Simulation summary

formula, space group, system, theory, remark, electron work function [eV]
CaRu4Ge6, I-42m, "(100) slab, 9.7 Å thick film", r²SCAN, -, 4.12
TiRuSi, Pnma, "(010) slab, 7.9 Å thick film", GGA-PBEsol, -, 4.65
Rh4Co5, I4/mmm, "(100) slab, 7.7 Å thick film", GGA-PBEsol, -, 4.67
Hf2Co2In, -, "slab cut parallel to the (100) plane, around 7 Å in thickness, indices relative to the ordered structure's axes", LDA, -, 3.97
cobalt sesquiselenide, -, "slab cut parallel to the (0001) plane, ~10 Å thick", OFR2, "doubtful: the cells may differ in a second way, such as a distortion that only some of them made, so their differences needn't come from the stated change", 4.71
Sc4Au3Sn, R-3m, "(10-10) slab, 6.9 Å thick film", HSE06, -, 3.48
NbAu, P4/mmm, "(110) slab, 10.0 Å thick film", GGA-PBEsol, -, 4.40
VMn3Te8, -, "Ga atom occupying a Mn lattice site (Ga_{Mn}) in a sheet, 1/9 substitution", optB88-vdW, -, 5.05
Ti2In5, P4/mbm, "(100) slab, 9.9 Å thick film", GGA-PBEsol, -, 3.87
ordered Sr0.5Ca0.5Sn3, R-3m, "(10-11) slab, 11.5 Å thick film", r²SCAN, -, 3.36
YAuSi, P-6m2, "(11-20) slab, 8.5 Å thick film", r2SCAN+SOC, -, 3.98
Y4ScSb5, -, "slab cut parallel to the (100) plane, film thickness ~14 Å, {310}-oriented with respect to the parent cubic axes, Dy in place of the outermost Y", GGA-PBEsol, -, 4.17
TaPd2Cu, P4/mmm, "(110) slab, 10.0 Å thick film", HSE06, -, 4.36
Zr3RuRh2, P-3m1, "(10-10) surface, 4.0 Å film", LDA, -, 3.82
YScGa, -, "slab cut parallel to the (100) plane, ~8 Å thick, indexed on the ordered crystal's axes, outermost Ga replaced by In", r²SCAN, -, 4.16
Sc2BiS, R-3m, "(11-20) slab, 5.7 Å thick film", GGA-PBEsol, -, 3.93
NbSiSe, P4/nmm, "sheet, 3 layers", r2SCAN+D3(BJ), -, 4.61
TaSn2, P6422, "(0001) slab, 9.8 Å thick film", GGA-PBEsol, -, 4.30
Mn3Ni, P63/mmc, "(0001) slab, 5.9 Å thick film", r²SCAN, -, 4.63
Ba5Ga, P4/mmm, "(110) surface, 11.7 Å film", GGA-PBEsol, -, 2.43
HfPtGe, Pnma, "(001) slab, 7.6 Å thick film", HSE06, -, 3.56
TaNbC, P3m1, "(11-20) slab, 7.8 Å thick film", MS2, -, 3.53
UAuSn, P63/mmc, "(11-20) slab, 10.0 Å thick film", N12, -, 3.57
TiTaMo4, Cmmm, "(010) slab, 14.3 Å thick film", EV93, -, 3.40